amorphous-phase TiSi2O6, one CO molecule / transition-state theory on rev-vdW-DF2 on r2SCAN+rVV10 geometries (remark: not checked against measurements; a learned potential made the glass; uncertain by an order of magnitude or more; a real film may be far more permeable) / median log10 gas permeability over 5 cells (mol·m⁻¹·s⁻¹·Pa⁻¹, dilute limit, 25 °C) -34.8 / median log10 gas permeability over 5 cells (mol·m⁻¹·s⁻¹·Pa⁻¹, dilute limit, 200 °C) -27.8 / median log10 gas permeability over 5 cells (mol·m⁻¹·s⁻¹·Pa⁻¹, dilute limit, 400 °C) -24.1 / median log10 gas permeability over 5 cells (mol·m⁻¹·s⁻¹·Pa⁻¹, dilute limit, 900 °C) -20.3